DFT results

r2SCAN gives Mg2MnAu3Sb3 (P21/c) a density ρ of 8.90 g/cm^3, an energy relative to competing phases of 145 meV per atom, an E_coh per atom of 2.98 eV atom⁻¹ and a Fermi-level density of states of 0.19 per eV per atom.